Calculated properties

At the vdW-DF-C09 level, GeSi5C5Sn [P3m1] shows a mean density of states in a window of roughly ±0.4 eV centred on E_F of 0.116 states/eV per atom.
According to vdW-DF-cx, Cd_Li (site 2 of 2) in 9R lithium (site fraction 1/48) has a mean density of states in a window of roughly ±0.4 eV centred on E_F of 0.434 states/eV per atom.
According to DFT-PBE, O_C (site 1 of 8) in Hf₂Ta₃Nb₃C₈ [No. 8] (6.25% O-doped) has a mean density of states in a window of roughly ±0.4 eV centred on E_F of 0.297 states/eV per atom.
According to DFT-PBEsol, Cd substituting for In (next to 3 P and 1 Sb) in In2PSb [P3m1] (1 in 18) has a mean density of states in a window of roughly ±0.4 eV centred on E_F of 0.107 states/eV per atom.
According to DFT-r2SCAN, Zr2CS MAX phase [P63/mmc] has a mean density of states in a window of roughly ±0.4 eV centred on E_F of 0.205 states/eV per atom.
At the vdW-DF2 level, a neutral Hf vacancy (site 3 of 3) in Hf5ZrN6 [P2/m] (24-atom cell) shows a mean density of states in a window of roughly ±0.4 eV centred on E_F of 0.254 states/eV per atom.
At the DFT (LDA) level, V_Nb⁰ (site 4 of 4) in Ta₂Nb₄C₃ [No. 8] (27 atoms per supercell) shows a mean density of states in a window of roughly ±0.4 eV centred on E_F of 0.487 states/eV per atom.
At the DFT-PBE level, Sn_Si⁰ (next to 3 Ge and 1 Si) in Si₂GeSn [No. 156] (32 atoms per supercell) shows a mean density of states in a window of roughly ±0.4 eV centred on E_F of 0.091 states/eV per atom.